formula & space group & case & theory & result \\
\hline
Ba2MnB2O6 & C2/m & spins alternating (010) planes & LDA+U & largest spin moment on one atom 4.607 μB \\
In2FeCo9N3 & P-3m1 & - & PBEsol & volume 10.6 Å³/atom \\